DFT-PBEsol predicts that orthorhombic Ba₄Pt₄CdZn₂In [P222] has a shear elastic modulus of 13 GPa and a tensile modulus of 37 GPa.
DFT-r2SCAN gives the (010) surface of TiCoB3 [Cmcm] (no spin) a work function φ of 5.01 eV.
DFT-r2SCAN gives Hf2Nb3Si4 [Pnma] a shear elastic modulus of 112 GPa and a tensile modulus of 280 GPa.
DFT-HSE06 predicts that orthorhombic ordered Hf₀.₅Zr₀.₅O₂ [Pmma] has a computed smallest direct gap of 5.66 eV.